{"formula": "MnTi₂C₂", "sg": "P4/mbm, #127", "xc": "DFT (PBE)", "net moment [μB/atom]": 0.0}
{"formula": "ThFe₂", "sg": "Fd3̄m, #227", "case": "3 GPa", "xc": "DFT (r2SCAN)", "net moment [μB/atom]": 1.2}